DFT results

Q: What does r2SCAN meta-GGA give for the Ba$_3$Al$_5$(0001) surface (No. 194)?
A: The surface energy per unit area is 0.45 J/m².

Q: What does GGA-PBEsol give for the (110) surface of MgGa2SiN4 (I-42m)?
A: The surface energy per unit area is 2.07 J/m².

Q: What does r²SCAN+rVV10 give for the TeSe$_5$(111) surface (No. 5)?
A: The surface energy per unit area is 0.26 J/m².

Q: What does r2SCAN meta-GGA give for the MnRhGe(101) surface (No. 46)?
A: The surface energy per unit area is 1.45 J/m².

Task: estimate the r2SCAN meta-GGA result for the Sr$_2$Mg$_7$(11-23) surface (No. 166).
Answer: surface energy per unit area 0.72 J/m²

Task: estimate the r2SCAN meta-GGA result for the (01-15) surface of Ta4Os (R-3m).
Answer: surface energy per unit area 2.85 J/m²

Q: What does r2SCAN meta-GGA give for the (11-20) surface of HgGaSbTe (R3m)?
A: The surface energy per unit area is 0.29 J/m².

Task: estimate the r2SCAN meta-GGA result for the CoGa$_2$Al$_6$(11-20) surface (No. 189) (nonmagnetic calculation).
Answer: surface energy per unit area 1.25 J/m²

Task: estimate the r²SCAN+rVV10 result for the Cu$_2$HgGeTe$_2$S$_2$(100) surface (No. 5).
Answer: surface energy per unit area 0.44 J/m²

Task: estimate the r2SCAN meta-GGA result for the (111) surface of ScCu2Al (Fm-3m).
Answer: surface energy per unit area 1.68 J/m²

Task: estimate the r²SCAN+rVV10 result for the Tb$_{10}$In$_3$Sb$_3$(0001) surface (No. 189).
Answer: surface energy per unit area 1.07 J/m²

Task: estimate the r2SCAN meta-GGA result for the ordered ErGa$_{0.5}$Al$_{1.5}$(20-25) surface (No. 166).
Answer: surface energy per unit area 1.44 J/m²

Q: What does r2SCAN meta-GGA give for the (100) surface of NbW7 (P4/mmm)?
A: The surface energy per unit area is 3.40 J/m².

Q: What does r2SCAN meta-GGA give for the TaRu$_2$(013) surface (No. 62)?
A: The surface energy per unit area is 2.72 J/m².

Task: estimate the r²SCAN+rVV10 result for the ordered Sc$_{4.5}$In$_{1.5}$N(10-11) surface (No. 164).
Answer: surface energy per unit area 1.52 J/m²

Q: What does r²SCAN+rVV10 give for the Na$_4$HgSe$_3$(100) surface (No. 9) (remark: perhaps lowered by a distortion)?
A: The surface energy per unit area is 0.30 J/m².

Task: estimate the r2SCAN meta-GGA result for the BaAs$_2$P(001) surface (No. 12).
Answer: surface energy per unit area 0.59 J/m²

Q: What does r2SCAN meta-GGA give for the RbNbN$_2$(011) surface (No. 61) (remark: may be polar)?
A: The surface energy per unit area is 1.35 J/m².

Q: What does r²SCAN+rVV10 give for the MgScAlO$_4$(10-11) surface (No. 160)?
A: The surface energy per unit area is 1.49 J/m².

Task: estimate the r2SCAN meta-GGA result for the (101) surface of Tb3NiSi2 (Pnma).
Answer: surface energy per unit area 1.07 J/m²

Q: What does r2SCAN meta-GGA give for the ordered W$_{0.25}$Mo$_{0.75}$(110) surface (No. 225)?
A: The surface energy per unit area is 3.15 J/m².

Task: estimate the r2SCAN meta-GGA result for the (13-3) surface of Mg2HgSe3 (Cc).
Answer: surface energy per unit area 0.42 J/m²

Task: estimate the r2SCAN meta-GGA result for the Cr$_2$SiO$_4$(111) surface (No. 70).
Answer: surface energy per unit area 0.84 J/m²

Task: estimate the r²SCAN+rVV10 result for the La$_2$MgAl$_3$(10-11) surface (No. 166).
Answer: surface energy per unit area 1.30 J/m²